Task: estimate the HSE result for orthorhombic AlIn₂GaTe₄ [I222] (remark: doubtful: it includes the strain energy of another functional's geometry).
Answer: ΔH_mix relative to In₃GaTe₄ (I4̄2m) and Al₃GaTe₄ (I4̄2m) 70.89 meV atom⁻¹